{"compound": "N2H4* on (CH3)3CN-precovered Mo(110), 1.7 (CH3)3CN nm⁻²", "system": "in-plane cell area 1.75 nm²", "method": "RPBE//rev-vdW-DF2", "remark": "the same calculation in rev-vdW-DF2 missed its lab check on clean surfaces; the clean surface's cell may differ in width", "change in adsorption energy from the clean surface (positive if weaker) [eV]": 0.13}